Calculated properties

Formula & Space group & Theory & Density [g/cm³] & Mean distance to the nearest neighbour [Å] & Lattice constant a [Å] & Lattice constant c [Å] & Mean distance from the Ga site to its 14 nearest neighbours [Å] \\
\hline
Mn$_2$GaSi & P4/mmm, no. 123 & PBEsol & 7.235 & 2.486 & 2.643 & 6.825 & 2.743 \\